First-principles data

formula; space group; system; method; result
Cs2SiF6; Fm-3m; -; GLLB-SC; effective mass of electrons 0.54 m₀
CNbW; Pmn21, #31; -; DFT-PBEsol; "crystal density 12.38 g/cm^3; mean nearest-neighbour distance 2.122 Å; lattice parameter along the a axis 3.033 Å; unit cell dimension b 5.347 Å; c-axis lattice parameter 4.777 Å; mean bond length between the Nb site and its 3 nearest neighbours 2.166 Å"
InN3Sc2; I4/mmm, #139; -; PET-OMAD-S (machine-learned potential); formation energy per atom -1.30 eV per atom
CaPd2Si2; I4/mmm, #139; in the CaNi2Si2 lattice; AM05; density of states N(E) averaged over approximately EF ± 0.2 eV 0.529 states/eV per atom